Calculated properties

| Compound | Symmetry | Theory | Result |
|---|---|---|---|
| Y₄RuBi | C2/c, No. 15 | r²SCAN | electrons per atom (filled shells, Y 4d) 2.0; band centre from the Fermi level (filled shells, Y 4d) -1.71 eV; electrons per atom (filled shells, Ru 4d) 7.4; band centre from the Fermi level (filled shells, Ru 4d) -2.21 eV; electrons per atom (filled shells, Bi 6s) 1.6; band centre from the Fermi level (filled shells, Bi 6s) -11.31 eV |
| Ca2Mn2C2N | C2/m | r²SCAN | field gradient Vzz (Ca) -2.97 ×10²¹ V/m²; field gradient's asymmetry (Ca) 0.44; quadrupole coupling size (Ca) 2.93 MHz; highest NQR line (Ca) 0.615 MHz; field gradient Vzz (Mn) 3.36 ×10²¹ V/m²; field gradient's asymmetry (Mn) 0.18 |
| Ca₂Au₅Si | I4mm, No. 107 | r²SCAN | electrons per atom (filled shells, Au 5d) 9.7; band centre from the Fermi level (filled shells, Au 5d) -4.89 eV; electrons per atom (filled shells, Si 3p) 3.3; band centre from the Fermi level (filled shells, Si 3p) -4.23 eV |
| EuSn₂I₆ | R3̄m, No. 166 | r²SCAN+rVV10 | energy above hull 6 meV/atom; cohesive energy 2.97 eV/atom; density 5.10 g/cm³; formation energy with spin-orbit coupling -0.940 eV/atom |
| CuAu3Al | C2/m | r²SCAN | states at the Fermi level per eV per atom of its element (Cu 3d) 0.12; states at the Fermi level per eV per atom of its element (Au 5d) 0.082; states at the Fermi level per eV per atom of its element (Al 3p) 0.43 |
| Li₂AgGe | R3̄m, No. 166 | r²SCAN | interband ε2 (3 eV) 9.0; interband ε2 (5 eV) 7.2 |
| Rb₃Cr(OH)₆ | R3̄c, No. 167 | HSE06 | computed least direct gap 4.47 eV |
| C14 Laves phase DyOs₂ | - | r²SCAN | electrons per atom (filled shells, Dy 5d) 2.2; band centre from the Fermi level (filled shells, Dy 5d) -2.75 eV; electrons per atom (filled shells, Os 5d) 6.9; band centre from the Fermi level (filled shells, Os 5d) -3.02 eV |
| Ag₃S₂Br₂ | C2/m, No. 12 | r²SCAN | unscreened plasma energy of free electrons 2.12 eV; least unscreened plasma energy over polarisations 1.39 eV; lowest plasmon 1.78 eV; width of clear window above plasmon 0.00 eV; sunlight absorbed by an opaque piece 75 %; daylight through a 10 nm film 88 % |
| Tb₃Al | Pm3̄m, No. 221 | r²SCAN | interband ε2 (3 eV) 9.1; interband ε2 (5 eV) 6.1 |
| Ba2CmF8 | C2/m | r²SCAN | energy above hull 0.0 meV/atom; cohesive energy 5.25 eV/atom; density 6.48 g/cm³; net moment 6 μB per formula unit; formation energy with spin-orbit coupling -3.919 eV/atom |
| Nb₂V₃B₆ | Cmmm, No. 65 | r²SCAN | unscreened plasma energy of free electrons 4.23 eV; least unscreened plasma energy over polarisations 3.82 eV; lowest plasmon 23.55 eV; sunlight absorbed by an opaque piece 42 %; daylight through a 10 nm film 22 %; width of hyperbolic range 0.00 eV |
| LiCdGaF6 | P-31c | r²SCAN shifted to the HSE06 gap | refractive index at long wavelengths 1.48; electronic permittivity 2.18; refractive index at 589 nm 1.48; birefringence at long wavelengths 0.005; birefringence at 589 nm 0.005; Abbe number 88 |
| CaYSn₆ | P4/mmm, No. 123 | r²SCAN | field gradient Vzz (Ca) 0.42 ×10²¹ V/m²; field gradient's asymmetry (Ca) 0.00; quadrupole coupling size (Ca) 0.416 MHz; highest NQR line (Ca) 0.089 MHz; field gradient Vzz (Y) -0.85 ×10²¹ V/m²; field gradient's asymmetry (Y) 0.00 |
| Zr₃RhGa₅ | P6̄2m, No. 189 | r²SCAN | wavelength (dip in reflectance) 420 nm; reflectance (dip in reflectance) 49 % |
| Ca3Mn2N4 | Pnna | r²SCAN | volume 13.6 Å³/atom |
| KBeMnTe₃ | Cmcm, No. 63 | r²SCAN+rVV10 | computed band gap with spin-orbit coupling 0.00 eV |
| Hg₂GeSe | Pmn2₁, No. 31 | r²SCAN+rVV10 | computed band gap with spin-orbit coupling 0.00 eV |
| RbK₃Sb₂O₅ | Cm, No. 8 | r²SCAN shifted to the HSE06 gap | onset of direct absorption at 1 per μm 4.28 eV; computed onset above band gap 0.12 eV; onset of direct absorption at 10 per μm 4.36 eV; direct absorption at 589 nm 0.00 per μm; efficiency of an ideal solar cell 0.5 μm thick by direct absorption 0.0 % |
| TiTa₄Nb₅ | P4/mmm, No. 123 | r²SCAN | sizes of spin moments (with spin-orbit coupling, Ti) 0.94 μB |
| CoIr₆Zn | C2/m, No. 12 | r²SCAN | plasma frequency 3.05 eV; rms Fermi velocity 2.74 ×10⁵ m/s; resistivity times mean free path 16.1 ×10⁻¹⁶ Ω m²; lowest plasma frequency 2.49 eV; highest plasma frequency 3.35 eV; resistivity times mean free path along best axis 13.7 ×10⁻¹⁶ Ω m² |
| BaAg₂SnSe₄ | Ama2, No. 40 | r²SCAN+rVV10 | field gradient Vzz (Ag) -6.15 ×10²¹ V/m²; field gradient's asymmetry (Ag) 0.83; field gradient Vzz (Ba) 6.32 ×10²¹ V/m²; field gradient's asymmetry (Ba) 0.58; quadrupole coupling size (Ba) 36.1 MHz; highest NQR line (Ba) 19.0 MHz |
| Cd₂SeS | P3m1, No. 156 | r²SCAN+rVV10 | bulk over shear modulus 3.90; longitudinal sound speed 3.86 km/s; transverse sound speed 1.69 km/s; mean sound speed 1.90 km/s; Debye temperature 190 K; minimum lattice thermal conductivity 0.45 W/(m K) |
| Be₃(AsO₄)₂·2H₂O | C2/c, No. 15 | r²SCAN | energy above hull 0.0 meV/atom; cohesive energy 4.67 eV/atom; density 3.02 g/cm³ |